First-principles data

## Th3Sn2S3 (space group I4/mmm), (103) surface
r2SCAN+rVV10 results
surface energy: 1.11 J/m²